Calculated properties

We ran r2SCAN ΔSCF on r2SCAN+rVV10 geometries on a surface Ta atom (bonded to H and 3 N; level with the adsorbate-free surface's top heavy atom; one of 2 alike) beside reacted EtSH (split into C2H5 (on Ta), S (on Ta) and H (on Ta)) on bare θ-TaN(0001), ending in Ta (coverage 1.12 per nm²) (remark: its lab check passed, but had no case like this; the surface is metastable, as it has a lower form; other products may be lower) and found that its Ta 4f7/2 BE shift from the substrate signal is -0.81 eV, its initial-state Ta 4f7/2 chemical shift referenced to the substrate signal is -0.38 eV and its final-state contribution to the Ta 4f7/2 core-level shift relative to the substrate peak is -0.43 eV.